Computed values

When the (335) surface plane of TiN in Fm3̄m, #225 (unreconstructed step vicinal to Ti-terminated (111), second-lowest-energy edge termination in PBEsol at midway chemical potentials, least-coordinated atom Ti with 3 neighbours, 0.33 excess N per step period relative to bulk and terraces) is calculated with DFT (PBEsol) (remark: not checked against measurements), the E_vac − EF is 4.1 eV. As measured, TiN (Fm-3m) has a work function of 3.74 eV.
When Hf(NEtMe)4 adsorbed on Si(100)-(2×1), with one F on each dimer atom (coverage 0.42 per nm², intact) is calculated with RPBE-D3//r²SCAN+rVV10 (remark: not checked against measurements; partly dissociated, with a bond stretched by over 18%; at best metastable, as a reacted form is lower in r2SCAN+rVV10), the E_slab+ads − E_slab − E_ads,free is -0.68 eV.
When an O atom (neighbours Ga at 1.88 Å (which has 4 O), Zn at 2.07 Å (4 O), In at 2.10 Å (4 O), Zn at 2.49 Å (5 O); 2.48 Å from the defect) at an O vacancy (charge +2; the missing O was bonded to 1 In, 1 Ga and 2 Zn; nearest metals In at 2.2 Å, Zn at 2.3 Å, Ga at 2.5 Å, Zn at 2.6 Å and In at 3.6 Å) in amorphous In-Ga-Zn oxide (In:Ga:Zn = 3:2:1) is calculated with r2SCAN meta-GGA (remark: such values missed their lab check; a learned potential made the glass; includes a lasting rearrangement of the glass), the ¹⁷O QCC (C_Q) is -4.64 MHz and the quadrupole asymmetry parameter η is 0.77.
We ran rev-vdW-DF2 on the cleavage of the N,N'-dimethylacetamidinate ligand from CoO(Me-amd) adsorbed on Co(0001) (both fragments remaining adsorbed) (Me-amd: N,N'-dimethylacetamidinate) (remark: the saddle has no imaginary mode on a rigid slab) and found that its breaking Co-N bond distance at the TS is 2.77 Å, its net Bader charge on the adsorbate in the activated complex is -1.25 e and its ZPE correction to the forward barrier is -0.03 eV.
When Li on Zn's site next to W on In's site in InGaZnO4 in P2/m (Ga and Zn ordered in rows, charge 0, spin 1, on the In site with 6 O at a mean 2.19 Å, about C1 symmetry, nucleus: W with 6 O at 1.98 to 2.13 Å, part of the defect and with the most spin) is calculated with HSE06 hybrid DFT (remark: transition-metal guests' couplings missed their lab check; sensitive to the k-mesh; much of the isotropic part may be the PAW potential's error; the PAW potential made test molecules' isotropic parts too large; rough, as it's sensitive to the k-mesh; the orbital term is left out, and may be large; the isotropic part lacks core polarization; in a test radical the isotropic part was over 25% off the all-electron value), the tungsten-183 principal hyperfine parameter of least magnitude is -73.2 MHz, the ¹⁸³W A-tensor principal component with the second-largest absolute value is -121 MHz and the largest-magnitude principal value of the ¹⁸³W hyperfine tensor is -124 MHz.
We ran ωB97M-V/SMD//B3LYP-D4 with 12 explicit outer waters plus a DLPNO-CCSD(T) correction found without them on the equilibrium [Ge(C₂O₄)(OH)₃(H₂O)]⁻ + C₂H₂O₄ ⇌ [Ge(C₂O₄)₂(OH)(H₂O)]⁻ + 2 H₂O in aqueous solution (ligand, in any protonation state: oxalate) (remark: not checked against measurements, and ωB97M-V/SMD's mean absolute error on binding constants is 2.5 log units) and found that its decadic logarithm of Keq at 25 °C is 5.7.
We ran r2SCAN meta-GGA on V_N near the interfaces of Si₃N₄ on polar-terminated Al₀.₂₅Ga₀.₇₅N (Al₀.₂₅Ga₀.₇₅N(0001) metal face/a-Si₃N₄ interface 1, 1.2 Å into the Si₃N₄) (remark: one site in one model; one charge is only metastable; the glass itself may hold the carrier; the same calculation in HSE06 missed its lab check) and found that its +3/+2 trap level above the Al₀.₂₅Ga₀.₇₅N valence band edge is 0.69 eV, its +3/+1 trap level above the Al₀.₂₅Ga₀.₇₅N valence band edge is 0.42 eV and its +2/+1 trap level above the Al₀.₂₅Ga₀.₇₅N valence band edge is 0.15 eV.
We ran HISS on an O vacancy with added Cl near the interface of amorphous La2O3 on amorphous SiO2 (1.8 Å into the amorphous La2O3 from interface 1) (remark: one site in one model; the defect moves or rebonds away from this site; a lower structure may be missing; includes a wider rearrangement of the stack; not checked against measurements) and found that its passivation reaction energy at the midgap Fermi level of amorphous La₂O₃, chemical potential set by Cl₂ molecules (negative if exothermic) is -2.12 eV and its reaction energy for passivating the defect with HCl and liberating 1/2 H₂, Fermi level at the middle of the amorphous La₂O₃ band gap (exothermic negative) is -1.11 eV.
When an unsupported (101) thin film of I41/amd anatase TiO₂ with a thickness of 6 metal-atom layers (2×1 cell, bare, 2 Sm on Ti sites and 1 O vacancy per 39 Å² cell, dopants in the middle layers) is calculated with one-shot HSE06 on r²SCAN+rVV10 orbitals and geometries (remark: not checked against measurements; one-shot gaps come out too wide in this compound; the k-mesh can miss a band edge; 4f levels left out), the electron affinity of the surface with the higher vacuum level is 4.15 eV, the EA (lower-vacuum-level face) is 3.82 eV and the calculated bandgap (counting any surface states) is 4.2 eV.
When Ta(CH₃O)₄(NH)* → Ta(CH₃OH)(CH₃O)₃N* on the N-terminated ε-TaN(101̄1) surface is calculated with optB88-vdW//rev-vdW-DF2 (remark: this method puts whole depositions too far uphill), the ΔE_rxn (species adsorbed separately) is 0.51 eV.
We ran PBEsol ΔSCF on r²SCAN+rVV10 geometries on a surface O atom (bonded to Ti, and to Ti of the adsorbate; accepting an H bond from O; 0.1 Å above the adsorbate-free surface's top heavy atom) beside the adsorbed product of the step O-Ti(NMe2)3* + O3 → O-Ti(NMe2)2(NMeCH2-OOOH)* (earlier: Ti(NMe2)4 binds at O-H and loses NMe2 as HNMe2) on anatase TiO₂(001) hydroxylated to 4.7 terminal OH groups/nm² (at a coverage of 0.78/nm²) (remark: its lab check passed, but had no case like this; the real surface's full reconstruction is left out; the product may have lower forms) and found that its O 1s binding energy (referenced to the vacuum level of the adsorbate-free surface, calibrated to one measured line) is 535.68 eV and its oxygen 1s core-electron binding energy shift (ΔCEBE) from the same level in the substrate is 0.00 eV.
When Al on Sn's site in rutile SnO2 in P42/mnm (neutral, 1 unpaired electron, 1e20 defects/cm³) is calculated with PBEsol (partly with r²SCAN force constants) + T-matrix and Boltzmann transport (remark: the same calculation in r2SCAN missed its lab check; leaves out scattering by the defect's spin or reorientation; sensitive to a small gap between the defect's levels), the average mass-only phonon-defect scattering rate at 1.5 THz is 0.50 ns⁻¹, the average mass-only phonon-defect scattering rate at 2 THz is 1.7 ns⁻¹, the average mass-only phonon-defect scattering rate at 3 THz is 10 ns⁻¹, the average mass-only phonon-defect scattering rate at 4 THz is 35 ns⁻¹, the average mass-only phonon-defect scattering rate at 6 THz is 48 ns⁻¹ and the average mass-only phonon-defect scattering rate at 8 THz is 63 ns⁻¹.